MoOCl3(a) → MoCl3(a) + O(a) on the Mo(110) surface with a preadsorbed aluminum density of 14.3 atoms/nm² (1.12 nm² surface supercell) was studied in RPBE//rev-vdW-DF2 (remark: further bonds break past the saddle), where its TS energy vs. gas-phase reactant equals -1.60 eV and its transition-state energy relative to that on the clean surface, both referenced to the gas phase equals 1.12 eV.